{"formula": "Pd4Si", "sg": "Fdd2", "xc": "r2SCAN-L", "remark": "doubtful: it includes the strain energy of another functional's geometry", "formation energy [eV/atom]": -0.35}
{"formula": "LiPoO2Br", "sg": "P21/m", "case": "(010) surface, 6.1 Å film", "xc": "HSE", "ionization energy [eV]": 6.88}
{"formula": "tetragonal Ni4Co2Fe3Mn3", "sg": "P4mm, No. 99", "xc": "GGA-PBEsol", "elastic constant C13 [GPa]": 176.3, "elastic constant C33 [GPa]": 381.4, "elastic constant C44 [GPa]": 171.1, "largest spin moment on one atom [μB]": 2.505, "Poisson's ratio (Hill average)": 0.265}
{"formula": "monoclinic Nb2Ta2Ti(110) slab", "sg": "C2/m, No. 12", "case": "thickness t = 8.7 Å", "xc": "r²SCAN", "mean distance to the nearest neighbour [Å]": 2.696, "distance between the film's outermost nuclei [Å]": 7.555, "shortest distance between two atoms [Å]": 2.651}
{"formula": "monoclinic TaZr2Se6", "sg": "C2/m, No. 12", "case": "sheet, 2-layer", "xc": "r²SCAN", "density of states within about 0.2 eV of the Fermi level [states/eV per atom]": 0.336}
{"formula": "Fe2CoPt", "sg": "I-4m2", "case": "neutral Fe-on-Pt antisite, 36-atom cell", "xc": "GGA-PBEsol", "remark": "doubtful", "net spin moment of the cell [μB]": 67.67}
{"formula": "Ta2NbIr", "sg": "P42/mmc", "case": "Pt substituting for Ir, 1 in 8", "xc": "HSE", "density of states within about 0.4 eV of the Fermi level [states/eV per atom]": 0.458}
{"formula": "orthorhombic BeCsBr3", "sg": "Cmc2_1, No. 36", "case": "Br-site Te (next to 2 Be), 1/18 substitution", "xc": "GGA-PBEsol", "substitution energy [eV]": 2.72}
{"formula": "orthorhombic ZnHg4Se2Te3", "sg": "Imm2, No. 44", "xc": "r²SCAN", "lattice constant a [Å]": 4.464, "lattice constant b [Å]": 4.489, "lattice constant c [Å]": 31.50, "density [g/cm³]": 7.411, "mean distance to the nearest neighbour [Å]": 2.711, "shortest distance between two atoms [Å]": 2.542}
{"formula": "cubic Ag3CrSe4", "sg": "P-43m, No. 215", "case": "Ag-site Cd, 1/12 substitution", "xc": "r²SCAN", "density of states within about 0.4 eV of the Fermi level [states/eV per atom]": 0.490, "spin polarisation near the Fermi level [%]": 36.45, "net spin moment of the cell [μB]": 5.672, "largest spin moment on one atom [μB]": 2.251}
{"formula": "MgSc2Au4In", "sg": "R-3m", "case": "(11-20) surface, 7.0 Å film", "xc": "r2SCAN+SOC", "density of states within about 0.2 eV of the Fermi level [states/eV per atom]": 0.503}
{"formula": "Ca2RhZn3", "sg": "R-3m", "case": "neutral Zn vacancy, 24-atom cell", "xc": "MS2", "density of states within about 0.4 eV of the Fermi level [states/eV per atom]": 0.552}
{"formula": "monoclinic HgK2Te2(010) slab", "sg": "C2/m, No. 12", "case": "thickness t = 7.0 Å", "xc": "HSE", "electron affinity [eV]": 2.63}
{"formula": "Mg3CdSn2O8", "sg": "C2/m", "case": "Si substituting for Sn, 1 in 4", "xc": "HSE", "theoretical widest gap near the Fermi level [eV]": 3.186, "theoretical gap between filled and empty levels [eV]": 3.186}
{"formula": "CaMnFeSi2", "sg": "I-4m2", "case": "(100) surface, 5.8 Å film", "xc": "HISS", "work function [eV]": 3.74}
{"formula": "tetragonal Pd2HfSr", "sg": "P4/mmm, No. 123", "case": "neutral Hf antisite on the Pd site, 32 atoms per supercell", "xc": "r²SCAN", "mean outward shift of the defect site's first shell of neighbours [Å]": 0.049, "largest shift of a host atom [Å]": 0.156}
{"formula": "monoclinic Sn3AsTe2", "sg": "C2/m, No. 12", "xc": "GGA-PBEsol", "shortest distance between two atoms [Å]": 2.863}
{"formula": "rhombohedral RhNaS2", "sg": "R-3m, No. 166", "case": "neutral O in an interstitial position, 28 atoms per supercell", "xc": "evGW0@PBEsol", "theoretical widest gap near the Fermi level [eV]": 1.830, "theoretical gap between filled and empty levels [eV]": 1.830}
{"formula": "tetragonal Ir2BaBP", "sg": "I4mm, No. 107", "case": "neutral P vacancy, supercell size: 25 atoms, reference: pure elements", "xc": "PET-MAD-S 1.6 (machine-learned potential)", "formation energy [eV]": 2.17}
{"formula": "tetragonal GaCu2LaGe", "sg": "P4/nmm, No. 129", "xc": "GGA-PBEsol", "density of states within about 0.4 eV of the Fermi level [states/eV per atom]": 0.433}
{"formula": "Tl2PbHfS4", "sg": "C2/c", "case": "neutral Pb-on-Tl antisite, 32-atom cell, from the pure elements", "xc": "r2SCAN+rVV10", "formation energy [eV]": 1.07}
{"formula": "rhombohedral ZrTeHI", "sg": "R3m, No. 160", "case": "sheet, 2-layer", "xc": "r2SCAN+D3(BJ)", "remark": "doubtful", "electron affinity [eV]": 2.73}
{"formula": "trigonal RhLiSe2(10-10) slab", "sg": "P-3m1, No. 164", "case": "thickness t = 13.0 Å", "xc": "HSE", "electron affinity [eV]": 4.90}
{"formula": "monoclinic GeSiS3", "sg": "P2_1/c, No. 14", "case": "sheet, 1 layer thick", "xc": "r²SCAN", "ionization energy [eV]": 6.11}